Calculated properties

[optB88-vdW on rev-vdW-DF2 geometries] Cu(100) (clean surface), ordered monolayer of the sulfonic acid C12H26O3S (R-SO3H → RSO3* + ½ H2, R = dodecyl), 4.51 molecules per nm², 2 per cell (remark: not checked against measurements): per-molecule reaction energy ΔE_r (from the uncoated surface and gaseous reactant, ΔE_r < 0 favorable) = -2.85 eV
[r2SCAN+rVV10 on rev-vdW-DF2 geometries] clean α-Al2O3(0001) surface, ordered monolayer of the phosphonic acid C10H6F17O3P (R-PO(OH)2 → RPO3H* + H*, R = 1H,1H,2H,2H-perfluorodecyl, H* on a surface anion), 2.04 molecules per nm², 2 per cell (remark: not checked against measurements; protons moved, so the layer isn't quite the equation's product; includes a rearrangement of the surface): per-molecule reaction energy ΔE_r (from the uncoated surface and gaseous reactant, ΔE_r < 0 favorable) = -4.99 eV
[optB88-vdW on rev-vdW-DF2 geometries] bare m-HfO2(-111) surface, ordered monolayer of the phosphonic acid C10H6F17O3P (R-PO(OH)2 → RPO3H* + H*, R = 1H,1H,2H,2H-perfluorodecyl, H* on a surface anion), 3.44 molecules per nm², 3 per cell (remark: not checked against measurements): per-molecule reaction energy ΔE_r (from the uncoated surface and gaseous reactant, ΔE_r < 0 favorable) = -4.29 eV
[BEEF-vdW on rev-vdW-DF2 geometries] W(110) (clean surface), ordered monolayer of the carboxylic acid C11H5F17O2 (R-COOH → RCOO* + ½ H2, R = 1H,1H,2H,2H-perfluorodecyl), 3.54 molecules per nm², 1 per cell (remark: not checked against measurements; a carboxylate has bent over, and binds through its carbon too): per-molecule reaction energy ΔE_r (from the uncoated surface and gaseous reactant, ΔE_r < 0 favorable) = -2.53 eV